DFT results

Crystal & Case & Functional & Remark & Result \\
\hline
Mo2N(001) slab (β phase, Mo/N termination) with CHNH adsorbed & - & optB88-vdW//rev-vdW-DF2 & the same calculation in rev-vdW-DF2 missed its lab check & formation energy relative to CH4(g), NH3(g) and H2(g) 0.33 eV \\
bare tungsten(110) & MoO2Cl2 adsorbed on a full inhibitor layer of acetylacetone (enol) (bound by Hacac → C5H7O2* + ½ H2; 2.7 per nm²), less one molecule per cell,, 1.48 nm² cell & optB88-vdW//r2SCAN+rVV10 & not checked against measurements; its electronic state is in doubt & molecular adsorption energy, E(surface + molecule) − E(surface) − E(molecule) -4.96 eV \\